A Sn_Ga center (site 2 of 3) in Ga3Al3As2Sb4 (P3m1, no. 156) (sublattice concentration 1/12) was studied in SOGGA, where its theoretical HOMO-LUMO gap equals 0.000 eV.
Within PBE0, a Te_Mg center in magnesium orthogermanate (Fd-3m, no. 227) (sublattice concentration 1/16) is found to have a theoretical HOMO-LUMO gap of 2.570 eV.
A P_S center (site 1 of 4) in Mg2Pb5S7 (C2/m, no. 12) (sublattice concentration 1/21) was studied in PBEsol, where its theoretical HOMO-LUMO gap equals 0.000 eV.
A neutral Se-on-Ga antisite (site 6 of 7) in Ga7AlTe4Se4 (P3m1) (48-atom cell) was studied in r2SCAN, where its theoretical HOMO-LUMO gap equals 0.077 eV.
A V_In[0] center (site 4 of 6) in In6PAs2Sb3 (Cm, no. 8) (supercell of 24 atoms) was studied in PBEsol (remark: doubtful: it relaxed to a cell whose proportions differ from the given one's by over 8%), where its theoretical HOMO-LUMO gap equals 0.000 eV.
Within r2SCAN, a N_i[0] center in Hf4O (R-3, no. 148) (supercell of 30 atoms) is found to have a theoretical HOMO-LUMO gap of 0.000 eV.
Within HSE06, Mg substituting for Sn (next to 3 Ge and 1 Si) in Si2GeSn (P3m1) (1 in 12) is found to have a theoretical HOMO-LUMO gap of 0.000 eV.
Within HISS, BaRh2F12 (P-1, no. 2) is found to have a theoretical HOMO-LUMO gap of 3.079 eV and a largest single-site spin moment (m_max) of 1.220 μ_B.
Within r²SCAN0, an Au_V center in NbVO5 (Pnma, no. 62) (sublattice concentration 1/4) (remark: doubtful: the moment doesn't fit the electron count, so bands are partly filled on this k-mesh) is found to have a theoretical HOMO-LUMO gap of 0.000 eV, a total spin magnetic moment of the cell of 1 μ_B and a largest single-site spin moment (m_max) of 0.639 μ_B.
Within HSE06, a Hg_In center in barium indate (P4/mmm, no. 123) (sublattice concentration 1/8) is found to have a theoretical HOMO-LUMO gap of 0.709 eV, a total spin magnetic moment of the cell of 1 μ_B and a largest single-site spin moment (m_max) of 0.228 μ_B.
Within BEEF-vdW, an Al_Pt center in SnPtSe4 (P-3m1, no. 164) (doped with 12.5% aluminum) is found to have a theoretical HOMO-LUMO gap of 0.000 eV.
Within r2SCAN, Se substituting for V in InVO4 (Cmcm) (1 in 6) is found to have a theoretical HOMO-LUMO gap of 0.991 eV.
A Te_In center in CuAu-type copper indium sulfide (sublattice concentration 1/8) was studied in PBEsol, where its theoretical HOMO-LUMO gap equals 0.000 eV.
Within LDA, a W_Sb center in Sb2Se2Te (R-3m, no. 166) (sublattice concentration 1/14) is found to have a theoretical HOMO-LUMO gap of 0.000 eV.
A neutral Tl vacancy (site 1 of 2) in KScTl2I6 (R3) (30-atom cell) was studied in LC-ωPBE, where its theoretical HOMO-LUMO gap equals 4.328 eV, its total spin magnetic moment of the cell equals 1 μ_B and its largest single-site spin moment (m_max) equals 0.287 μ_B.
Within LDA, a V_Sb[0] center (site 1 of 2) in ordered InAs0.2Sb0.8 (Cm, no. 8) (supercell of 30 atoms) is found to have a theoretical HOMO-LUMO gap of 0.000 eV.
Within HSE06, a Mn_Ru center in MgLa4Ru (F-43m, no. 216) (sublattice concentration 1/4) (remark: doubtful: the moment doesn't fit the electron count, so bands are partly filled on this k-mesh) is found to have a theoretical HOMO-LUMO gap of 0.000 eV, a total spin magnetic moment of the cell of 2 μ_B and a largest single-site spin moment (m_max) of 4.330 μ_B.
A Ru_Si center in pyrite-type SiN2 (sublattice concentration 1/16) was studied in r2SCAN (remark: doubtful: the run may have ended in a false, metastable or unconverged electronic or spin state), where its theoretical HOMO-LUMO gap equals 0.000 eV.
An I_Te center in ordered HgS0.5Se0.25Te0.25 (I-42m, no. 121) (sublattice concentration 1/4) was studied in BEEF-vdW, where its theoretical HOMO-LUMO gap equals 0.000 eV.
A V_H[0] center in HNiOF (R3m, no. 160) (supercell of 28 atoms) was studied in DD-PBE0, where its theoretical HOMO-LUMO gap equals 3.049 eV, its total spin magnetic moment of the cell equals 15 μ_B and its largest single-site spin moment (m_max) equals 1.805 μ_B.
Within PBEsol+D3(BJ), a V_Ba[0] center in KBaHgSb (F-43m, no. 216) (supercell of 32 atoms) is found to have a theoretical HOMO-LUMO gap of 0.000 eV.
A Pb_Ga center (site 4 of 7) in Ga7N3P4 (Cm, no. 8) (sublattice concentration 1/21) was studied in HSE06, where its theoretical HOMO-LUMO gap equals 0.000 eV.
A N_O center in rhombohedral yttrium oxychloride (sublattice concentration 1/8) was studied in DD-RSH-CAM, where its theoretical HOMO-LUMO gap equals 4.482 eV, its total spin magnetic moment of the cell equals 1 μ_B and its largest single-site spin moment (m_max) equals 0.579 μ_B.
Within vdW-DF3-opt2, a V_N[0] center (site 1 of 2) in In3NPAs (Cm, no. 8) (supercell of 36 atoms) is found to have a theoretical HOMO-LUMO gap of 0.000 eV.